Mo8Al3B in P422
functional: MACE-MPA-0 (machine-learned potential)
shear modulus (Hill average): 88.44 GPa
Young's modulus (Hill average): 239.5 GPa
elastic constant C11: 415.5 GPa
elastic constant C12: 220.5 GPa
elastic constant C13: 224.6 GPa
elastic constant C33: 316.3 GPa

PbB2S4 in I422
functional: PET-OMAD-S (machine-learned potential)
shear modulus (Hill average): 27.19 GPa
Young's modulus (Hill average): 69.55 GPa
elastic constant C11: 78.16 GPa
elastic constant C12: 36.20 GPa
elastic constant C13: 24.20 GPa
elastic constant C33: 161.6 GPa

Rb₂CsIrCl₆ in I4/m, No. 87
functional: rMS-RPBEl
theoretical band gap: 2.33 eV

PbGe₁₃ in I4̄m2, No. 119
functional: DFT (PBEsol)
lowest optical phonon at the zone centre (negative if imaginary): 29.22 cm⁻¹
mean lattice thermal conductivity at 300 K: 12.02 W/(m K)
lattice thermal conductivity across the c axis at 300 K: 15.18 W/(m K)
mean lattice thermal conductivity at 300 K with a single isotope of each element: 12.83 W/(m K)